DFT results

Compound  Symmetry  Functional  Result
Ga2Ni4Sr  I4/mcm, #140  DFT (r2SCAN)  ⟨V_Bader⟩(Sr) 17.4 Å3; ⟨V_Bader⟩(Ni) 13.9 Å3; ⟨V_Bader⟩(Ga) 15.7 Å3
PPd2Te2  P6_3/mmc, #194  r²SCAN+rVV10  real part ε1 of the complex permittivity for 633 nm light -11; imaginary part of the dielectric function at 633 nm 20
Bi4La8SnTe3  R-3m, #166  r²SCAN+rVV10  occupied Te 5s band center relative to the Fermi level -12.02 eV; Te 5p orbital occupancy per atom 4.4; occupied Te 5p band center relative to the Fermi level -3.79 eV
HfPt2Zr2  P4/mbm, #127  DFT (r2SCAN)  hyperbolic bandwidth 0.00 eV; mean interband ε″ (800–2500 nm) 49
C11H11N3O2  P-1, #2  r²SCAN+rVV10  electron effective mass m* 7.30 m_e
In3Mg4Ni2  C2/m, #12  DFT (r2SCAN)  atomic volume 19.1 Å³ per atom
AsCuO6Zn2  C2/c, #15  r²SCAN shifted to the HSE06 gap  long-wavelength limit of the optical refractive index n∞ 2.25; high-frequency dielectric constant 5.05; n at 589 nm 2.49; birefringence Δn at long wavelengths 0.467; optical birefringence at 589 nm 0.614; direct optical absorption onset E_onset at 1 μm⁻¹ 2.45 eV
Y4ZnSe2S  P2/m  DFT (r2SCAN)  L* 68; a* value 1; colour coordinate b* 10; C*ab 10
N2Sc3Zn  P6_3/mmc, #194  DFT (r2SCAN)  shear modulus of elasticity 63.3 GPa; elastic modulus (E) 162 GPa; Poisson's ratio ν 0.28; density ρ 4.42 g/cm3; B 124 GPa; elastic anisotropy (universal index) 1.1
Ag2CaSe4Sn  I222, #23  r²SCAN+rVV10  formation energy per atom -0.73 eV per atom
RuPdGa2  Fm-3m  DFT (r2SCAN)  real part ε1 of the complex permittivity for 633 nm light 3.4; imaginary part of the dielectric function at 633 nm 14
Cm2SnI2  P-3m1, #164  r²SCAN+rVV10 shifted to the HSE06 gap  long-wavelength limit of the optical refractive index n∞ 3.81; high-frequency dielectric constant 14.5; n at 589 nm 2.33; birefringence Δn at long wavelengths 1.282; optical birefringence at 589 nm 1.324; direct optical absorption onset E_onset at 1 μm⁻¹ 0.60 eV